First-principles data

When ZrWMo2 (space group Fm-3m) is calculated with RPA@r2SCAN, the formation energy per atom is -0.01 eV per atom.
When Al2PSb (space group Pmc21) (+0.5% biaxial strain in the (001) plane) is calculated with DFT (r2SCAN), the cell volume per atom is 24.8 Å³ per atom.
We ran PET-OMAD-S (machine-learned potential) on MgHf3N (space group Pm-3m) and found that its formation energy per atom is -0.76 eV per atom.
When BaAsH (space group P21/m) is calculated with MGGAC, the CBM effective mass is 0.47 m_e.
We ran DFT (PBEsol) on In2Ga2NSb3 (space group Pmm2) and found that its bulk modulus is 55 GPa.
When NaInTe2 (space group P-3m1) is calculated with PET-OMat-S (machine-learned potential), the minimum optical phonon frequency ω_min at the Γ point (imaginary modes negative) is 66.76 1/cm, the direction-averaged lattice contribution to the thermal conductivity at 300 K is 0.767 W/(m K), the κ_ph(300 K) perpendicular to the c axis is 0.877 W/(m K), the c-axis lattice thermal conductivity at 300 K is 0.547 W/(m K) and the average κ_L at 300 K (isotopically pure) is 0.768 W/(m K).
When WC-type ZrS (space group P-6m2) is calculated with PET-MAD-S 1.6 (machine-learned potential), the minimum optical phonon frequency ω_min at the Γ point (imaginary modes negative) is 309.2 1/cm.
When TiAu5 (space group Cmmm) (at 5 gigapascals) is calculated with DFT-LDA, the total magnetic moment per atom is 0.06 Bohr magnetons per atom.
We ran HISS+SOC on ordered InP0.4As0.4Sb0.2 (space group Cm) (ε_[100] = -0.8%, uniaxial) and found that its calculated lowest direct bandgap is 0.840 eV, its total energy per atom referenced to zero strain is 0.587 meV per atom and its uniaxial stress σ (positive in tension) is -0.844 GPa.
We ran hybrid DFT (HSE06) on La4InAgS8 (space group F-43m) (remark: doubtful) and found that its orientationally averaged effective hole mass (harmonic average) is 0.829 m_e.
When SnGeO4 (space group I-4m2) (-2.4% biaxial strain in the (001) plane) is calculated with hybrid DFT (HSE06), the calculated lowest direct bandgap is 3.867 eV.
We ran DFT (PBEsol) on GaAl2P3 (space group P3m1) (at 0.5 GPa) and found that its cell volume per atom is 20.2 Å³ per atom.